Calculated properties

r2SCAN meta-GGA predicts that Ca6Rh2Au (No. 71) has a net spin moment with SOC of 0.43 μB per formula unit.
r2SCAN meta-GGA gives Y3Pt (No. 62) a net spin moment with SOC of 0.59 μB per formula unit.
r2SCAN meta-GGA gives Ta2Fe5AlB2 (P4/mbm) a net spin moment with SOC of 0.06 μB per formula unit.
r2SCAN meta-GGA gives Ta12O29(AsO4) (C2) a net spin moment with SOC of 0.95 μB per formula unit.
r2SCAN meta-GGA predicts that TaCr3Pt12 (No. 123) has a net spin moment with SOC of 9.35 μB per formula unit.
r2SCAN meta-GGA predicts that WNi12Ga3 (No. 123) has a net spin moment with SOC of 1.19 μB per formula unit.
r2SCAN meta-GGA predicts that CaYIr6B4 (No. 47) has a net spin moment with SOC of 0.11 μB per formula unit.
r2SCAN meta-GGA predicts that Ti5Al2Sn (No. 140) has a net spin moment with SOC of 2.14 μB per formula unit.
r2SCAN meta-GGA gives Bi12ZnO20 sillenite a net spin moment with SOC of 1.54 μB per formula unit.
r2SCAN meta-GGA gives Ni3Pt4Al2 (No. 12) a net spin moment with SOC of 1.77 μB per formula unit.
r2SCAN meta-GGA predicts that bismuth tetroxide (No. 160) has a net spin moment with SOC of 0.50 μB per formula unit.
r²SCAN+U gives LiCo2TeO6 (No. 1) a net spin moment with SOC of 1.00 μB per formula unit.
r²SCAN+rVV10 gives Ba7SbSe5 (No. 63) a net spin moment with SOC of 0.95 μB per formula unit.
r2SCAN meta-GGA predicts that Ba3TaO6 (No. 12) has a net spin moment with SOC of 0.99 μB per formula unit.
r²SCAN+U predicts that HgV4O10 (No. 12) has a net spin moment with SOC of 1.00 μB per formula unit.
r²SCAN+U gives Li4Mn3Sb(PO4)4 (No. 1) a net spin moment with SOC of 4.00 μB per formula unit.
r2SCAN meta-GGA predicts that Ba8IrPt2In (No. 10) has a net spin moment with SOC of 0.63 μB per formula unit.
r2SCAN meta-GGA predicts that ThNi (No. 62) has a net spin moment with SOC of 0.10 μB per formula unit.
r2SCAN meta-GGA gives Th3VN6 (No. 36) a net spin moment with SOC of 0.93 μB per formula unit.
r²SCAN+rVV10 gives Ba2RhPt (R3m) a net spin moment with SOC of 0.63 μB per formula unit.
r2SCAN meta-GGA predicts that Ca3SbO6 (No. 12) has a net spin moment with SOC of 1.00 μB per formula unit.
r2SCAN meta-GGA predicts that Y5Au2In (No. 140) has a net spin moment with SOC of 0.79 μB per formula unit.
r2SCAN meta-GGA predicts that Hf4Ni15Ga (No. 123) has a net spin moment with SOC of 0.28 μB per formula unit.
r²SCAN+rVV10 gives La3CBi (No. 65) a net spin moment with SOC of 0.51 μB per formula unit.
r2SCAN meta-GGA gives Sr2CaPd7Pt2 (No. 166) a net spin moment with SOC of 0.00 μB per formula unit.
r²SCAN+rVV10 gives Fr8I3Br4 (No. 12) a net spin moment with SOC of 0.92 μB per formula unit.
r²SCAN+rVV10 predicts that La7OsBr12 (No. 148) has a net spin moment with SOC of 1.01 μB per formula unit.
r2SCAN meta-GGA gives La2MnTaN5 (No. 36) a net spin moment with SOC of 0.27 μB per formula unit.
r²SCAN+U gives Mn7W(PO4)12 (P1) a net spin moment with SOC of 5.00 μB per formula unit.
r²SCAN+rVV10 gives Cs2Pu3S6 (No. 12) a net spin moment with SOC of 13.56 μB per formula unit.
r2SCAN meta-GGA gives Ac3VN5 (No. 140) a net spin moment with SOC of 0.95 μB per formula unit.
r²SCAN+rVV10 gives Re2O4Cl5 (No. 1) a net spin moment with SOC of 0.98 μB per formula unit.